CrTiVSe4 (P1), neutral vanadium-on-Ti antisite defect, 35-atom supercell; DFT (r2SCAN); density of electronic states g(E) within roughly 0.4 eV on either side of the Fermi level: 0.356 states/eV per atom; spin polarization ratio near the Fermi energy: 85.13 %; net spin magnetic moment per cell: 36 μB; maximum site-projected spin moment: 3.236 μB